formula & method & remark & BDE_298 [kJ/mol] & ΔS of reaction at T = 298 K and p = 1 bar [J/(mol K)] \\
\hline
gas-phase reaction ZnH(OMe) → ZnH + OMe & PBE0-D3(BJ) & not checked against measurements & 338.8 & 141 \\